First-principles data

Formula  Space group  Case  Theory  Remark  Result
monoclinic gallia  -  missing O atom paired with a C-on-O substitution (VO–CO), ground-state structure at each charge state q  DD-r2SCAN  not checked against measurements  P<sub>min</sub> (q = 0), lowest principal value of the elastic dipole tensor P<sub>ij</sub> (P > 0 for expansion) 10.8 eV; intermediate eigenvalue of the elastic dipole tensor in charge state 0 (positive for lattice expansion) 11.0 eV; maximum eigenvalue of the elastic dipole tensor P<sub>ij</sub> for q = 0 (positive = expansive) 13.9 eV
wurtzite AlN doped with 8.33% Gd on the cation sites  -  film orientation (0001), biaxial strain +2%, one Al<sub>44</sub>Gd<sub>4</sub>N<sub>48</sub> SQS, switching path: uniform, via layered hexagonal  r2SCAN+rVV10  this method missed its lab check; real films switch at far lower fields  intrinsic coercive field for forward switching, from the steepest slope of the energy path 27.8 MV/cm; intrinsic coercive field from the maximum slope of the switching path, backward 27.7 MV/cm
2H-molybdenum(IV) sulfide  P6<sub>3</sub>/mmc  F interstitial (F<sub>i</sub>)  DFT-HSE06  a lower state may be missing; this method missed its lab check  (1+/1-) CTL above the VBM 0.25 eV; (1+/1-) CTL below the CBM 1.20 eV
monoclinic HfZrO<sub>4</sub> (hafnium zirconate)  Pc  Ag-on-Hf substitution (AgHf), ordered phase of the alloy, minimum-energy defect configuration at each q  DFT-HSE06  not checked against measurements  Ω<sub>rel</sub> for q = -3 with E<sub>F</sub> at the valence-band maximum 13.3 Å^3; Ω<sub>rel</sub> for q = -3 with E<sub>F</sub> at the conduction-band minimum 8.1 Å^3; slope of defect formation energy vs. (001) biaxial tensile strain, charge state -3, Fermi level at VBM -199 meV/%; formation energy change per unit tensile strain under [100] uniaxial stress, q = -3, E<sub>F</sub> at the valence band maximum -8 meV/%